Calculated properties

Task: estimate the GGA-PBE result for LaLuO2S in P3m1.
Answer: lowest q = 0 optical phonon frequency ν_opt (minus sign if imaginary) 44.09 cm⁻¹, mean electronic dielectric constant ε∞ 4.169, orientationally averaged refractive index in the long-wavelength limit 2.042 and birefringence Δn (ne − no) -0.151